Task: estimate the PBE result for the (11-20) surface of TaWN2 (space group P-6m2) (8.7 Å film).
Answer: WF 4.08 eV

Task: estimate the r²SCAN result for a neutral missing Nb atom in ordered YTa0.5Nb0.5O4 (space group C2, no. 5) (48-atom cell, from the pure elements).
Answer: defect formation energy 17.35 eV

Q: What does PBE give for a Na6ZnSn2(010) slab (space group C2/m, no. 12) (8.2 Å film)?
A: The average distance from each atom to its closest neighbor is 2.953 Å, the film thickness (nucleus to nucleus) is 6.051 Å and the closest atom–atom distance is 2.575 Å.

Task: estimate the MACE-MPA-0 (machine-learned potential) result for Hf substituting for Ta (next to 7 Ge and 3 Si) in Ta3Ge5Si (space group C2) (1 in 9).
Answer: substitution energy E_sub -0.43 eV